DFT results

CdHgO2 [Pmmn]
functional: r2SCAN+D3(BJ)
remark: doubtful: the cell and its end members may not have kept one structure
mixing enthalpy with respect to Pnma HgO and Pnma CdO: 78.51 meV atom⁻¹